Simulation summary

1. 4H-SiC (space group P63mc), B on C's site next to interstitial F, 4H polytype, charge -1, spin 1/2, on the quasi-cubic site of C, about Cs symmetry, nucleus: C with 4 Si at 1.88 to 1.90 Å, 3.04 Å from the atom with the most spin, mean of 2 alike: HSE06 (remark: this charge is never the stable one) smallest-magnitude principal component of the carbon-13 HFC tensor 7.53 MHz, principal ¹³C hyperfine coupling constant of intermediate magnitude 7.66 MHz, principal ¹³C hyperfine coupling constant of largest magnitude 16.2 MHz, core contribution to A_iso(¹³C) -2.60 MHz